rhombohedral ordered In0.6Ga0.4P [R3m] was studied in PET-OMat-S (machine-learned potential) (remark: without LO-TO splitting), where its ω_max(Γ) equals 353 cm^-1.
Cu2O [Pn-3m] (+2.4% biaxial strain in the (111) plane, other dimensions held) was studied in revPBE+D3, where its energy difference ΔE with respect to the unstrained lattice equals 8.478 meV atom⁻¹ and its average in-plane normal stress (+ tensile, − compressive) equals 3.953 GPa.
Al3P2As [Imm2] (on the lattice of Ga3P2As) was studied in GFN1-xTB (tight binding), where its K0 equals 49 GPa.
Within r²SCAN, CdIn2Se4 [P-42m] (+0.5% biaxial strain in the (001) plane) is found to have an energy difference ΔE with respect to the unstrained lattice of 0.214 meV atom⁻¹ and an average in-plane normal stress (+ tensile, − compressive) of 0.267 GPa.
cubic hafnium oxide [Fm-3m] was studied in LDA (remark: doubtful: it includes the strain energy of another functional's geometry), where its relative energy E_rel (reference: Pca21 structure) equals 36.21 meV atom⁻¹.
Within PET-MAD-S 1.6 (machine-learned potential), rhombohedral ordered In0.5Al0.5Te [R-3m] is found to have a formation enthalpy of -0.40 eV atom⁻¹.
cubic Au3Y3Sb4 [I-43d] ((001) plane strained biaxially by -2.4%) was studied in r²SCAN, where its hole effective mass (harmonic mean over directions) equals 0.771 mₑ, its energy difference ΔE with respect to the unstrained lattice equals 14.20 meV atom⁻¹ and its average in-plane normal stress (+ tensile, − compressive) equals -3.983 GPa.
Within GGA-PBEsol, a 2D form of GaIn3Se3S (remark: doubtful) is found to have an ionisation energy of 5.93 eV.